Calculated properties

cadmium disulfate (P2_1/c, no. 14) was studied in r2SCAN, where its energy of formation equals -1.40 eV/atom.
Er2CdGe2 (P4/mbm) was studied in r2SCAN, where its energy given off on taking up O2 equals 10.69 eV per molecule and its mass that the first step takes up as O2 equals 5.4 %.
Within GW (G₀W₀@HSE06), Ta3Cl7 (Cmce) (start: HSE06) is found to have a calculated band gap of 2.51 eV.
Within HSE06, MnNiO5P (C2/c, no. 15) is found to have a calculated least direct gap of 2.39 eV and a density of 4.35 g/cm³.
Within r²SCAN+U, La2FeRhO6 (R-3) is found to have a net moment of 0.00 μB/atom.
Within r²SCAN+U, FeIrKO6Sr (I-4, no. 82) is found to have a volume of 12.1 Å³/atom.
tin monosulfide (Cmc2_1, no. 36) was studied in evGW0 from r²SCAN, where its least direct gap by evGW0 equals 1.71 eV. When SnS (orthorhombic, Pnma) is measured, the smallest direct gap is 1.3 eV (approximate).
CrB-type yttrium monosilicide (Cmcm, no. 63) was studied in r2SCAN, where its volume equals 21.7 Å³/atom.
Within r2SCAN, AcO12Sm2V3 (I4_1/amd, no. 141) is found to have a density of 5.43 g/cm³ and an energy above competing phases of 16 meV/atom.
CaN2Ta (R-3m, no. 166) was studied in r2SCAN, where its density equals 8.61 g/cm³, its energy above competing phases equals 16 meV/atom, its cohesive energy equals 6.34 eV/atom and its states at Fermi level equals 0.31 per eV per atom.
Within r2SCAN, AsO7Sc3 (R3m, no. 160) is found to have a shear modulus of 32 GPa and a Young's modulus of 87 GPa.
CsTl2VO4 (P21/m) was studied in r²SCAN+rVV10, where its calculated band gap equals 3.35 eV.